Simulation summary

pristine InP(110) surface, etch step CCl4(g) → CCl3 (near the surface, with no covalent bond to it) + Cl (on 1 In) (CCl4 breaking its C-Cl bond), periodic surface cell, 1.47 nm² in area / HSE06-D3(BJ)//r2SCAN+rVV10 (remark: not checked against measurements) / adsorption energy of the unreacted molecule (negative = exothermic) -0.58 eV / reaction energy ΔEr from the isolated reactants to the product 0.10 eV
clean InAs(111)B-(2×2) surface, reaction AsH2C(CH3)3(g) → AsHC(CH3)3* + H* (dissociative adsorption) at two atoms of one trimer (bare As and bare As), slab model with a 1.92 nm² lateral cell / r2SCAN+rVV10 (remark: not checked against measurements) / precursor-state adsorption energy before reaction (negative = bound) -0.45 eV / overall reaction energy, from the separated reactants to the product -0.38 eV
dimerized Si(100)-(2×1) with one terminal Si-H bond per dimer atom, etch step (*Si)2(*SiH)Si• + PF5(g) → (*Si)2(*SiH)SiF + PF4(g) (the dangling bond taking F from PF5), simulation box with 1.18 nm² in-plane area / HSE06-D3(BJ)//r2SCAN+rVV10 with a ωB97M-V cluster correction (remark: not checked against measurements) / adsorption energy of the pre-reaction complex (negative if exothermic) -0.18 eV
4H-SiC(0001) with 1 ML H (one per top Si), reaction Si-H* + ZnEt2 → Si-ZnEt* + C2H6 (ligand exchange on a hydrogen-ended surface), simulation box cross-sectional area: 0.98 nm2 / r2SCAN+rVV10 (remark: not checked against measurements; on the hexagonally stacked one of this polytype's two terraces) / energy of adsorption of the unreacted species (exothermic taken as negative) -0.39 eV / energy of the separated products relative to the separated reactants -0.84 eV / ΔE_rxn from separated reactants to products still adsorbed on the surface -1.05 eV / desorption energy of the gas-phase product 0.21 eV